We ran r2SCAN+rVV10 on the band of the Si-H stretch of SiH bonded to three Si (one mode per cell) at the reacting site after the step N-H* + SiMe3(NMe2) → N-SiMe3* + HNMe2 on 2×1-reconstructed (100) face of silicon with each row consisting of identically oriented NH₂–Si–Si–H dimers (1.2 nm² per periodic cell) (remark: not checked against measurements; this method's intensities are noisy on Si and Ge, and weak ones by twofold or more; the product may have lower forms) and found that its infrared intensity I⊥ (per cell, field perpendicular to the surface plane) is 16 km/mol.
When the band of the bend of OH bonded to three Zn (the lower in wavenumber of 2 such; one mode per cell) on hydroxylated wz-ZnO(0001) with 5.6 OH per nm² in bridging positions (1.1 nm² per periodic cell) is calculated with r2SCAN+rVV10 (remark: not checked against measurements; the slab has an unscreened polarization field), the infrared intensity I⊥ (per cell, field perpendicular to the surface plane) is 0.1 km/mol.